Simulation summary

When the aqueous conversion of [Al(C3H2O4)(H2O)4]⁺ (octahedral, singlet, ligand bound by 2 carboxyl O) to [Al(C3H3O4)(OH)(H2O)4]⁺ (octahedral, singlet, ligand bound by 1 carboxyl O, protonated at carboxyl O) (balanced by liquid water; ligand, in any protonation state: malonate) is calculated with ωB97M-V/SMD//B3LYP-D4 with no outer waters (remark: not checked against measurements), the Gibbs energy change under standard-state conditions at 25 °C is 39.2 kJ/mol. We ran r2SCAN+rVV10 on a surface Mo atom (bonded to 10 Mo, and to C of the adsorbate; level with the adsorbate-free surface's top heavy atom) beside intact adsorbed Mo(C6H6)2 on pristine Mo(110) (adsorbed at a surface density of 0.89 × 10¹⁴ per cm²) (remark: partly dissociated, with a bond stretched by over 18%; at best metastable, as a reacted form is lower) and found that its Mo-Mo bond length (min) is 2.64 Å, its largest bonded Mo–Mo distance is 3.20 Å and its bond length between surface Mo and adsorbate C is 2.42 Å. When O vacancy in the vicinity of the a-In3GaZn2O8/a-Al2O3 interface (1.3 Å into the amorphous Al2O3 from interface 1, total charge +1, reaction: H in the O vacancy → the vacancy + H on a nearby anion) is calculated with hybrid DFT (HSE06) (remark: one path at one site in one model; an end point may not be fully relaxed; the reactants have a lower arrangement; not checked against measurements), the forward energy barrier is 1.43 eV and the energy difference between final and initial states, E_f − Ei is 0.30 eV. When an isolated neutral C–W atom pair (lowest-energy electronic solution found, head-on encounter, energy as ECM) is calculated with scalar-relativistic ωB97M-V (remark: not checked against measurements), the classical turning point at 300 eV is 0.639 Å, the classical turning point at 1000 eV is 0.4388 Å and the classical turning point at 3000 eV is 0.2916 Å. When the loss of one H atom from adsorbed CH3C(O)CC(CH2)O to the Ir(211) surface, leaving CH3C(O)CC(CH)O* and H* is calculated with r2SCAN+rVV10//rev-vdW-DF2 (remark: not checked against measurements), the ΔE_rxn (species adsorbed separately) is -0.48 eV. We ran rev-vdW-DF2 on the reaction CH2CH* → C2H2* + H* on Ru/Si-terminated CsCl-type RuSi(110) (remark: not checked against measurements) and found that its ΔE_rxn (species adsorbed separately) is 0.51 eV. When an isolated neutral K–In atom pair (lowest-energy state found, separate α and β spatial orbitals) is calculated with scalar-relativistic LDA (remark: unlike r2SCAN's), the 2M_S at R = 0.45 Å is 0.00 and the 2M_S at R = 0.5 Å is 2. When tantalum metal (Ta) (space group Im-3m) (fully relaxed (001)[100] shear deformation) is calculated with DFT (r2SCAN), the energy increase ΔE relative to the unsheared crystal at 21% shear strain is 163.3 meV/atom, the energy increase ΔE relative to the unsheared crystal at 21.9% shear strain is 178.3 meV/atom and the energy increase ΔE relative to the unsheared crystal at 22.3% shear strain is 186.1 meV/atom.